Simulation summary

Q: What does r²SCAN+rVV10 give for an As atom (in AsH2; bonded to 2 H, and to Si of the surface) of reacted AsH3 (split into AsH2 (on Si) and H (on Si)) on pristine Si<sub>0.5</sub>Ge<sub>0.5</sub>(100) with buckled dimers in a p(2×2) arrangement (0.82 nm⁻² coverage) (remark: one random arrangement of the alloy; other products may be lower)?
A: The bond length As-H is 1.52 Å, the bond length As-Si (to the surface) is 2.39 Å and the height above the adsorbate-free surface's top heavy atom is 1.7 Å.